| compound | space group | case | theory | result |
|---|---|---|---|---|
| monoclinic Cs$_2$Zn$_3$N$_2$S | Cm, #8 | - | r2SCAN meta-GGA | magnetic moment per atom 0.0 μB per atom |
| La2CuTiO6 | P21/c | - | r²SCAN+U | calculated VBM–CBM gap 0.8 eV |
| orthorhombic CsBaBr$_3$ | Cmcm, #63 | start: r²SCAN | GW (G₀W₀@r²SCAN) | calculated VBM–CBM gap 7.3 eV |
| cubic CoRh$_3$ | Pm-3m, #221 | - | r2SCAN meta-GGA | formation energy from the elements 0.0 eV per atom |